According to r2SCAN meta-GGA, Sr2CuAu4Sn3 (space group P-4m2) has an ε″ (interband, 3 eV) of 7.3 and an ε″ (interband, 5 eV) of 5.9.

According to r2SCAN meta-GGA, Pd3AuAl2 (space group P21/m) has an ε″ (interband, 3 eV) of 9.1 and an ε″ (interband, 5 eV) of 6.1.

According to r2SCAN meta-GGA, ordered Mg0.5Zn0.5Zr3 (space group Pm-3) has an ε″ (interband, 3 eV) of 10 and an ε″ (interband, 5 eV) of 6.2.

At the r2SCAN meta-GGA level, HfZrSnC (space group P-3m1) shows an ε″ (interband, 3 eV) of 15 and an ε″ (interband, 5 eV) of 12.